With r²SCAN, we obtain for Al2WO5 (#58) a volume of 11.8 Å³/atom.